r²SCAN gives BiTi₈O₇ [Cmmm, no. 65] a shear modulus of 91 GPa and a modulus of elasticity of 231 GPa.
r2SCAN+rVV10 gives NiGeSb [Pbca, no. 61] a shear modulus of 69 GPa and a modulus of elasticity of 173 GPa.
r²SCAN predicts that Y₂RhGa [Fm-3m, no. 225] has a shear modulus of 33 GPa and a modulus of elasticity of 88 GPa.
r²SCAN predicts that Ti₆ON₂ [P-31m, no. 162] has a shear modulus of 103 GPa and a modulus of elasticity of 262 GPa.